{"formula": "Cu4Sc2YLaO8", "sg": "C2/m", "xc": "DFT-r2SCAN", "mixing energy relative to YScCu2O4 and LaScCu2O4 in the P-3m1 structure [meV atom⁻¹]": 0.624}